Calculated properties

Calculations on Si-substituted InSb (F-43m, 6.25% Si occupancy on the In site, 9.0×10²⁰ cm⁻³) (periodic array of neutral dopants, at the undoped r2SCAN+rVV10 lattice, no spin-orbit coupling) with TASK on r2SCAN geometries (remark: the same calculation in HSE06 missed its lab check; the sampled k-points may miss some valleys) yield an absorption-edge blueshift for the pristine host with as many added electrons and a uniform compensating background of 1.194 eV, an optical mass of the pristine host at the same free-electron density with compensating jellium of 0.213 m₀ and a bare plasma frequency ωp of the dopant-free host with equally many electrons in jellium of 2.41 eV.
Calculations on the reaction SiF2N(CH3)2* → N(CH3)2* + SiF2* on Si-terminated ZrSi2(021) (axes c < a < b) with harmonic transition-state theory on r2SCAN+rVV10//rev-vdW-DF2 (remark: the same calculation in rev-vdW-DF2 missed its lab check on barriers) yield a log10 of the forward rate coefficient in s⁻¹ at 200 °C of 3.7, a log10 of the forward rate coefficient in s⁻¹ at 300 °C of 5.2, a log10 of the forward rate coefficient in s⁻¹ at 400 °C of 6.3 and a log10 of the reverse rate coefficient in s⁻¹ per surface site at 300 °C, for unit coverages of the reacting species of 2.3.
With HSE06, we obtain for a Bi-for-Zn substitution in zinc monoxide (net spin 1 μB at charge +2 and 0 μB at charge +1) (remark: such barriers missed their lab check, and real ones can be far lower) a classical electron capture barrier at charge +2 from the configuration coordinate diagram of 0.76 eV, a Marcus-theory energy barrier to electron capture, initial charge +2 of 0.75 eV, a classical barrier for hole capture at charge state +1 (configuration-coordinate diagram) of 0.03 eV and a Marcus-theory energy barrier to hole capture, initial charge +1 of 0.03 eV.
Calculations on a B-for-Ge substitution in alpha-quartz germanium(IV) oxide in P3121 (charge -1, C2 symmetry, atom: the defect's B, with 4 O as neighbours) with r2SCAN yield a largest eigenvalue of the on-site force-constant matrix (all other atoms held fixed) of 28.5 eV/Å², an intermediate principal value of the onsite force-constant tensor Φii (all other atoms clamped) of 24.6 eV/Å² and a self-force constant along the softest principal axis with the rest of the lattice frozen of 24.4 eV/Å².
Calculations on an O atom (bonded to C and Hf, and to Al of the surface) of intact adsorbed Hf(OtBu)4 on amorphous Al2O3 with 7.2 OH per nm² (coverage 0.45 per nm²) with PBEsol ΔSCF on r2SCAN+rVV10 geometries (remark: not checked against measurements; one small patch, and a learned potential made the glass; the surface is metastable, as it has a lower form; partly dissociated, with a bond stretched by over 18%; a bond of the surface opens) yield a core-level O 1s binding-energy shift (relative to O bonded to C and Hf in gaseous Hf(OtBu)4) of 0.04 eV.
Calculations on orthorhombic antipolar HfO2 (space group No. 61, Pbca) containing lanthanum on 6.25% of its cation sites and charge-balancing oxygen vacancies on 1.56% of its O sites (clamped to the polar phase's (001) plane at -1% biaxial strain, in its own lowest orientation, one quasi-random Hf30La2O63 cell) with PBEsol (remark: not checked against measurements) yield a smallest of the three pseudocubic lattice parameters of 4.993 angstrom, a pseudocubic lattice parameter bpc, with apc ≤ bpc ≤ cpc of 5.114 angstrom and a longest pseudocubic lattice constant of 5.206 angstrom.
With CCSD(T)//ωB97X-D3(BJ), we obtain for electron-impact ion-pair formation from gas-phase Mg(OAc)2 yielding Mg(OAc)⁺ and OAc⁻ (remark: not checked against measurements) a thermodynamic threshold energy at 0 K of 9.15 eV.
Calculations on sphalerite-structure Zn0.67Mg0.33O:Be (4.17 at.% of cations) (stress-free, one quasi-random Zn30Mg16Be2O48 cell) with PBEsol (remark: the same calculation in HSE06 missed its lab check) yield a calculated bandgap (counting any defect levels) of 1.50 eV.
Calculations on the aqueous reaction HOOCCOOH + Mo(O)2(OH)(OMo(O)2(OH)) → Mo(O)2(OH)(OC(O)(C(O)(OH))) + Mo(O)2(OH)2 (undissociated molecules at 1 mol/L in pure water, no explicit solvent) with ωB97M-V/SMD//B3LYP-D4 (remark: checked against only a few measurements) yield a Gibbs free energy change for the reaction at 25 °C of 28.1 kJ mol⁻¹ and a ΔE_elec of reaction of 31.2 kJ mol⁻¹.
With rev-vdW-DF2, we obtain for an ordered monolayer of the carboxylic acid C12H25NO2 (R-COOH → RCOO* + ½ H2, R = 11-aminoundecyl) on bare RuAl(110) (5.32 molecules per nm², 2 per cell) (remark: this kind of calculation missed its lab check; r2SCAN+rVV10's magnetism here may be an artefact; such tilts were far too large) an avg. tail tilt vs. surface normal of 26 deg.
Calculations on the aqueous cleavage of the Ge-Ge bond of Ge(OH)-Ge at a corner of a ten-atom germanium cage capped with H, as on a (111) face (a cluster model of germanium), by OH⁻ (3 further explicit waters, etchant at 1 mol/L, direct path with no adduct) with ωB97M-V/SMD//B3LYP-D4 (remark: this method missed its lab check; ωB97M-V's barriers for Ge and SiGe are far above those from measured etch rates) yield a maximum Gibbs energy rise from the reactants or any minimum to a later transition state at 25 °C of 93.8 kJ mol⁻¹, a decadic logarithm of the Eyring–Polanyi rate per bond in s⁻¹ at 25 °C with etchant at 1 mol dm⁻³ of -3.6 and a log_10 of the second-order transition-state theory rate constant per bond in M⁻¹ s⁻¹ (25 °C, dilute limit) of -3.6.
Calculations on an O atom (bonded to 1 Ga and 3 Zn; 2.93 Å from the defect) at an O vacancy holding one H (charge +1; as H on metal; the missing O was bonded to 1 Ga and 3 Zn; nearest metals Zn at 1.8 Å, Zn at 1.9 Å, Zn at 2.8 Å, Ga at 3.0 Å and Zn at 3.2 Å) in amorphous Ga-Zn oxide (Ga:Zn = 1:2) with LAK on r2SCAN geometries (remark: such values missed their lab check; a learned potential made the glass; includes a lasting rearrangement of the glass) yield a ¹⁷O NMR quadrupolar coupling parameter C_Q of 4.10 MHz.
Calculations on O3(ads) on Ru(10-15) with an initial acetylacetonate coverage of 1.8 per nm² (1.69 nm² cell, acac: acetylacetonate) with r2SCAN+rVV10//rev-vdW-DF2 (remark: the same calculation in rev-vdW-DF2 missed its lab check on clean surfaces; the program warned about an electronic state; includes a transfer of charge that depends on the cell, and is probably overstated; an adsorbed state may be short-lived; only a state on top of the layer, and a chemisorbed one may have been missed; it may split as it lands) yield an adsorption energy ΔE_ads (exothermic negative) of -0.87 eV.
Calculations on a C atom (bonded to 2 H, C and Zn) of intact adsorbed ZnEt2 on bare monoclinic ZrO2(-111) (coverage 0.75 per nm²) with PBEsol ΔSCF on r2SCAN+rVV10 geometries (remark: its lab check passed, but had no case like this) yield a C 1s core ionization energy (relative to the vacuum level of the surface with no adsorbate, calibrated using one experimental peak) of 288.84 eV.
With TASK on r2SCAN geometries, we obtain for crystalline germanium (Fd-3m) with 3.4×10²⁰ cm⁻³ of sulfur impurities occupying 0.781% of the lattice sites (periodic array of neutral dopants, at the undoped r2SCAN lattice, no spin-orbit coupling, conduction band edge taken at L) (remark: not checked against measurements; its carriers are neither clearly free nor bound) a height of the zone-center valley above the bottom of the conduction band in the pure host of -0.077 eV, a doping-induced shift of the Γ valley relative to the conduction band edge of -0.018 eV, a conduction valley offset ΔEΔ from the band edge at k/kX = 0.81 in the undoped crystal of 0.439 eV and an energy shift upon doping of the conduction valley at 0.81 of the Γ–X distance, measured from the band edge of 0.112 eV.
With rev-vdW-DF2 on r2SCAN+rVV10 geometries, we obtain for one triplet O2 molecule in amorphous Zr2Al2O7 (at one cell's bottleneck, in a ring of 4 Al, 3 Zr and 7 O atoms, centred 1.49 Å from the nearest atom of the undisturbed glass, closest contact O to Al 2.04 Å) (remark: not checked against measurements; a learned potential made the glass; bonds of the glass change; the search can miss sites where the gas takes an electron or reacts; for the intact gas, which may also react with the glass; the gas is partly an ion, which semilocal DFT favours; a lower path may be missing) a percolation barrier for permeation through the glass, measured from the free gas of 4.33 eV and an energy barrier for diffusion along the easiest path through the glass (highest point minus lowest-energy site) of 3.65 eV.